(0001) surface of fluorinated α-Al2O3, 15.3 F atoms/nm², reaction Al(C2H5)2* + F* + Zn(C2H5)2(g) → Al(C2H5)3* + ZnF(C2H5)(g) at a top Al atom (originally bonded to 3 O and 3 F), 1.37 nm^2 surface supercell by ωB97M-V//r²SCAN+rVV10 (remark: not checked against measurements) => reaction energy of the ligand's uptake 1.88 eV
O vacancy at the 180° domain wall on (110) in polar orthorhombic (Pca2₁) Hf0.5Zr0.5O2, with the tetragonal pattern reversed and the polar layers in register, cations ordered in planes that alternate along c, charge +2, defect at (0.25, 0.75, 0.25) of the non-polar parent's cell, 3-fold O site, one defect per 74 Å² of wall, wall moving with oxygen crossing the cation plane by PBEsol on r²SCAN+rVV10 geometries (remark: not checked against measurements; depends on the cell's width; a lower path may be missing; uncorrected for its images' field, which can attract the wall) => barrier for the wall to step through the defect (easier direction) 0.246 eV, barrier for the wall to step through the defect (harder direction) 1.059 eV, highest overall climb for the wall to pass the defect (easier direction) 1.022 eV, highest overall climb for the wall to pass the defect (harder direction) 1.059 eV
zinc-blende AlP in F-43m, Ge on Al's site by r2SCAN meta-GGA => unpaired electrons (charge +1) 0.0, unpaired electrons (charge 0) 1
amorphous-phase InGaZnO4, O atom (bonded to 3 Ga; 3.64 Å from the defect) at interstitial H (charge +1; as a hydroxyl; nearest metals Zn at 2.5 Å, Ga at 2.5 Å, In at 2.6 Å, In at 3.4 Å and In at 3.4 Å) by r2SCAN meta-GGA (remark: such values missed their lab check; a learned potential made the glass) => quadrupole coupling C_Q of ¹⁷O 4.83 MHz, field-gradient asymmetry η 0.38
transition state for diffusion of H into the Ni-terminated δ-Ni2Si(100) surface, axes b < a < c, 1.9 H atoms/nm², between its most stable site up to 2.15 Å deep and that 2.15 to 4.3 Å deep by rev-vdW-DF2 => largest displacement of a host atom 0.38 Å, strain energy of the host lattice 0.35 eV
gas-phase reaction Al(MeCp)I2 → Al(MeCp)I + I by a collision-limit estimate on ωB97M-V//PBE0-D3(BJ) with Lindemann falloff (remark: not checked against measurements) => log10 of an upper bound on the rate constant in s⁻¹ (300 °C, in 100 Pa of N2) -11.3
Ag in Fm-3m, cleavage on the (110) plane, cut between atomic planes 1.45 Å apart by r2SCAN meta-GGA => traction (at a rigid opening of 1.4 Å) 8.39 GPa, traction (at a rigid opening of 1.9 Å) 5.35 GPa, traction (at a rigid opening of 2.6 Å) 2.56 GPa, traction (at a rigid opening of 3.6 Å) 0.65 GPa
amorphous InGaZnO_x (In/Ga/Zn molar ratio 5/1/3), O atom (of a hydroxyl; neighbours In at 2.18 Å (which has 6 O), In at 2.20 Å (5 O), Zn at 2.33 Å (5 O); H at 0.983 Å; 0.98 Å from the defect) at interstitial H (charge +1; as a hydroxyl; nearest metals In at 2.5 Å, In at 2.7 Å, Zn at 2.8 Å, In at 2.9 Å and In at 3.0 Å) by r2SCAN meta-GGA (remark: such values missed their lab check; a learned potential made the glass) => quadrupole coupling C_Q of ¹⁷O -5.03 MHz, field-gradient asymmetry η 0.73
conversion of adsorbed CH3CH and adsorbed oxygen into adsorbed CH3C and adsorbed OH on Ru(0001) by harmonic transition-state theory on rev-vdW-DF2 (remark: this method missed its lab check on barriers) => log10 of the forward rate constant in s⁻¹ (200 °C, per site at unit coverages) -2.6, log10 of the forward rate constant in s⁻¹ (300 °C, per site at unit coverages) 0.3, log10 of the forward rate constant in s⁻¹ (400 °C, per site at unit coverages) 2.3, log10 of the backward rate constant in s⁻¹ (300 °C, per site at unit coverages) -0.3
hydroxylated anatase TiO2(001) slab with 4.7 terminally bound OH per nm² of surface, In atom (in C2H6In; bonded to 2 C, and to 2 O of the surface) of the adsorbed product of the step O-H* + InMe3 → O-InMe2* + CH4, coverage 0.78 × 10¹⁴ cm⁻² by PBEsol ΔSCF on r²SCAN+rVV10 geometries (remark: not checked against measurements; the real surface's full reconstruction is left out; the product may have lower forms) => core-level In 3d5/2 binding-energy shift (relative to In bonded to 3 C in gaseous InMe3) -0.57 eV
Mo3Ir in Pm-3n, r2SCAN structure by r²SCAN + SOC (remark: the lattice has imaginary phonons at 295 K in one or more functionals) => mean Fermi velocity 3.27 ×10⁵ m/s
substitutional Hf at a lattice site 0.7 Å below the stepped Mo(321) surface by RPBE on rescaled rev-vdW-DF2 geometries (remark: the same calculation in rev-vdW-DF2 missed its lab check on pure metals) => substitution energy (Hf taken from solid Hf, Mo returned to solid Mo) -0.90 eV, segregation energy (from the like site 4.0 Å deep, negative if this site is favored) -0.53 eV
(100) crystal face of the δ form of ZnCl2, reaction Zn(NMe2)2* → Zn vacancy + Zn(NMe2)2(g) at a top Zn atom (originally bonded to 4 Cl), 1.82 nm^2 surface supercell by ωB97M-V//r²SCAN+rVV10 (remark: not checked against measurements) => desorption energy of the etch product 3.74 eV
tetragonal titanium trialuminide in I4/mmm, self-supporting film (orientation (112), thickness 0.23 nm), D022 structure, 1 atomic layer by RPBE on rescaled r²SCAN geometries => density of states at the Fermi level 0.895 states/(eV atom)
the gas-phase dissociation Si2Me6⁺ → SiMe2(SiMe3)⁺ + CH3 by ωB97M-V//ωB97X-D3(BJ) (remark: not checked against measurements) => dissociation energy at 0 K 1.96 eV
single Cu adatom at a B step (with a triangular microfacet) of fcc Co(111) by transition-state theory on r²SCAN+rVV10 with RPBE's prefactor (remark: this method missed its lab check on barriers; only a scale, as the barrier is under 3 kT) => rate per path of hopping on the terrace (25 °C) 1.5e+11 s⁻¹, rate per path of hopping on the terrace (100 °C) 2.4e+11 s⁻¹, rate per path of hopping on the terrace (250 °C) 4.2e+11 s⁻¹, rate per path of hopping on the terrace (400 °C) 5.7e+11 s⁻¹
diamond cubic silicon in Fd-3m, nickel at a substitutional site (Ni_Si), charge +1, spin 1/2, about C3v symmetry, nucleus: Si with 4 Si at 2.35 to 2.36 Å, 5.87 Å from the atom with the most spin, mean of 3 alike by r²SCAN on HSE06 geometries (remark: sensitive to the k-mesh) => net spin on the atom (in its Voronoi cell) 0.028 electrons
Ru in place of one Si atom in the top plane of the Si-terminated CoSi2(111) surface, Ru relaxes off the site by BEEF-vdW on rescaled rev-vdW-DF2 geometries (remark: the same calculation in rev-vdW-DF2 missed its lab check on pure metals; the thin clean slab is slightly more stable with its upper planes slid) => substitution energy (Ru taken from solid Ru, Si returned to solid Si) 0.01 eV, segregation energy (from the like site 6.1 Å deep, negative if this site is favored) -0.36 eV
monoclinic YAl3N4 in Cm, interstitial fluorine (F_i), alloy with an ordered atomic arrangement by DD-RSH-CAM (remark: the guest may have taken a host atom's site) => distance from the F atom to its nearest neighbour, Al (charge +2) 1.94 Å, distance from the F atom to its nearest neighbour, Al (charge +1) 1.94 Å
cubic tantalum nitride (100) surface in Fm-3m, Ta atom 0.40 Å beneath the outermost atom of a relaxed 1×1 slab, Ta–N-terminated on both sides, thickness 15.4 Å, interlayer spacing 2.20 Å at the cleavage plane by r2SCAN meta-GGA (remark: in r2SCAN the structure is unstable, or nearly so, even before it's strained; may depend on the slab's thickness; r2SCAN probably overstates the clean faces' magnetism) => outward displacement from the bulk site -0.20 Å, lateral displacement from the bulk site 0.25 Å, Bader charge 1.79 e, shortest Ta-N distance 2.135 Å
thermal ALD of IrAl on Al/Ir-terminated IrAl(110) from Ir(CH2CHCH2)(CO)3, then AlI3, then H2, doses: 10 Pa for 2 s then 100 Pa for 10 s then 100 Pa for 10 s, with 5 s purges by a mean-field microkinetic model on RPBE//rev-vdW-DF2 (worse than guessing on published processes) (remark: this model missed its lab check; growth from the precursor alone may be false; the model has no sink for the precursor's carbon, so any that stays limits growth; no sign that the precursor is stable; the window has gaps; near this end, growth that counts as self-limited may still rise with the dose) => highest temperature of the ALD window (scanned from 50 to 400 °C) 400 °C
amorphous InGaZnO_x (In/Ga/Zn molar ratio 1/4/1), O atom (bonded to 1 In and 2 Ga; 3.15 Å from the defect) at an O vacancy (charge +2; the missing O was bonded to 1 In and 2 Ga; nearest metals Ga at 1.7 Å, Ga at 2.1 Å, In at 2.8 Å, Zn at 3.0 Å and Ga at 3.4 Å) by r2SCAN meta-GGA (remark: such values missed their lab check; a learned potential made the glass) => quadrupole coupling C_Q of ¹⁷O 6.14 MHz, field-gradient asymmetry η 0.33
Hf2Si in I4/mcm by r2SCAN meta-GGA => lattice constant a 6.557 Å, lattice constant c 5.171 Å [experiment: a = 6.553, c = 5.186 Å (Al2Cu type)]
alpha-quartz SiO2 in P3221, Al on Si's site next to F on O's site, charge -1, spin 1/2, about C1 symmetry, nucleus: O with 2 Si at 1.61 to 1.65 Å, 1.65 Å from the atom with the most spin by r²SCAN on HSE06 geometries (remark: this charge is never the stable one; in a test radical the isotropic part was over 25% off the all-electron value) => isotropic ¹⁷O hyperfine coupling a -88.4 MHz, axial ¹⁷O hyperfine coupling b (A∥ = a + 2b) -17.4 MHz
CrGa4 in Im-3m, r2SCAN structure by r2SCAN meta-GGA => ballistic conductance per area (across the (001) plane) 0.0683 ×10¹⁵ S/m², ballistic conductance per area (across the (110) plane) 0.0684 ×10¹⁵ S/m², ballistic conductance per area (across the (111) plane) 0.0704 ×10¹⁵ S/m²
reaction Cu(acac)2* → Cu(CH3C(O)CHC(CH2)O)(acac)* + H* on Al-terminated θ-CuAl2(001) precovered with 1.6 acac per nm², 1.83 nm² cell, acac: acetylacetonate by RPBE//rev-vdW-DF2 (remark: the surface itself rearranges; the layer rearranges into a higher form than its reference, and a lower one may exist) => energy of the transition state relative to the gas-phase reactant 0.67 eV, energy of the transition state less that on the clean surface, both relative to the gas 2.01 eV
O-deficient Sn-doped monoclinic ZrO2 (P21/c), 6.25% of cations replaced by Sn and 3.12% of O sites vacant without charge compensation, cell and ions relaxed to zero stress, single Zr30Sn2O62 SQS cell by r²SCAN+rVV10 => density 5.901 g/cm³, effective polar phonon frequency 336 cm-1
Al(CH3CH(CH2)CH3)3 adsorbed on Al/Rh-terminated RhAl(110) by r²SCAN+rVV10//rev-vdW-DF2 (remark: the same calculation in rev-vdW-DF2 missed its lab check on binding energies; some starts fell apart, so it may be short-lived) => harmonic free energy of adsorption at 10 Pa (200 °C) -0.64 eV, harmonic free energy of adsorption at 10 Pa (300 °C) -0.33 eV, harmonic free energy of adsorption at 10 Pa (400 °C) -0.02 eV
gaseous CF3CH2I⁻, doublet, anion of: 1,1,1-trifluoro-2-iodoethane by ωB97X-D3(BJ) => shortest C-F bond length 1.352 Å, longest C-F bond length 1.395 Å, C-C distance 1.463 Å, C-H bond length 1.080 Å, C-I bond length 2.935 Å
hydroxylated monoclinic ZrO2(-111), with 4.5 bridging OH per nm², reaction O-Zr(C5H5)(NMe2)2* → O-Zr(C5H5)(NMeCH2)* + HNMe2 (hydrogen transfer between ligands; following O-H* + ZrCp(NMe2)3 → O-Zr(C5H5)(NMe2)2* + HNMe2; the grafted Zr is bonded to two O of the surface), 1.33 nm² cell by RPBE//r²SCAN+rVV10 (remark: not checked against measurements) => reaction energy (to the separated products) 1.16 eV, reaction energy (to the separated products, at the best site found) 0.46 eV, reaction energy (to the adsorbed products, before desorption) 1.52 eV, desorption energy of the gaseous product -0.36 eV
fully strained (unrelaxed in-plane) epitaxial Ni layer on Co(0001) by rev-vdW-DF2 (remark: the same calculation in r2SCAN+rVV10 missed its lab check on wetting) => energy per atom to add monolayer 1 from the unstrained bulk metal (negative if it wets) -0.12 eV, energy per atom to add monolayer 2 from the unstrained bulk metal 0.02 eV, energy per atom to add monolayer 3 from the unstrained bulk metal 0.01 eV, change in surface energy from the first monolayer, against the bulk metal -0.36 J/m², energy per atom to bury the first monolayer under the substrate's top layer 0.16 eV
amorphous InGaZnO_x (In/Ga/Zn molar ratio 3/1/2), Ga atom (bonded to 4 O; to 5 O without the defect; 2.29 Å from the defect) at an O vacancy (charge 0; the missing O was bonded to 2 In and 1 Ga; nearest metals In at 1.7 Å, In at 1.9 Å, Ga at 2.3 Å, In at 3.3 Å and In at 3.7 Å) by HSE06 on r²SCAN geometries (remark: such values missed their lab check; a learned potential made the glass; it may ionize in a larger cell; the sign means little, as η is near 1) => quadrupole coupling C_Q of ⁷¹Ga -22.9 MHz